Simulation summary

Formula & Method & Silicon-chlorine distance in the activated complex (bond being broken) [Å] & Imaginary frequency of the transition state (magnitude, rigid slab) [1/cm] & q_Bader(ads) at the TS [e] & Zero-point energy correction to the forward activation energy [eV] \\
\hline
SiHCl* → SiH* + Cl* on the Si-terminated tetragonal WSi2(112) surface & rev-vdW-DF2 & 2.27 & 65 & -0.24 & -0.02 \\
conversion of surface-bound SiCl3OC(CH3)(CHC(CH3)(O)) to surface-bound SiCl2OC(CH3)(CHC(CH3)(O)) plus one Cl adatom on the silicon-terminated (011) face of PtSi (b the shortest axis, c the longest) & rev-vdW-DF2 & 2.21 & 62 & -1.62 & -0.04 \\